First-principles data

When Zn-Hf co-doped wurtzite AlN with 16.7% Zn and 16.7% Hf on the cation sites ((0001) film, -3% biaxial strain, one Al₃₂Zn₈Hf₈N₄₈ SQS) is calculated with r2SCAN+rVV10 (remark: this method missed its lab check), the ordinary component of the high-frequency dielectric tensor, E ⊥ c is 5.07 and the electronic dielectric constant along [0001] is 5.31.
When perovskite SrZrO₃:Ba (6 Ba_Sr per 8 f.u.) (single stress-free SQS, space group P21/m, pseudocubic axes a ≤ b ≤ c, single-domain response at 0 K and constant strain) is calculated with r2SCAN+rVV10 with PBEsol's Born charges and ε∞ (remark: this method missed its lab check; its symmetry isn't settled), the lowest principal static dielectric constant is 40.7, the intermediate principal static dielectric constant is 49.0 and the largest principal component of the total (electronic + ionic) static dielectric tensor is 49.1.
We ran PBE0-D4//rev-vdW-DF2 on solid Zn(acac)2(py) (molecular crystal, space group P21/c, Z = 4 in the primitive cell) (remark: the same calculation in rev-vdW-DF2 missed its lab check on differences between like compounds) and found that its sublimation energy at 0 K without ZPE is 143.1 kJ mol⁻¹, its molar enthalpy of sublimation at T = 298 K, taken as the electronic sublimation energy minus 2RT is 138.2 kJ mol⁻¹ and its D4 dispersion correction to the static sublimation energy is 144.5 kJ mol⁻¹.
We ran HSE06-D3(BJ)//r2SCAN+rVV10 on a neutral Ga atom on In's site in H-terminated InP(001)-(2×2) (1.39 nm² periodic cell with one H atom on every dimer) (remark: r2SCAN+rVV10 missed its lab check) and found that its segregation energy from the tenth atomic layer to the second atomic layer (negative if favourable) is 0.06 eV, its segregation energy from the tenth atomic layer to the fourth atomic layer (negative if favourable) is -0.20 eV, its segregation energy from the tenth atomic layer to the sixth atomic layer (negative if favourable) is 0.00 eV and its segregation energy from the tenth atomic layer to the eighth atomic layer (negative if favourable) is -0.06 eV.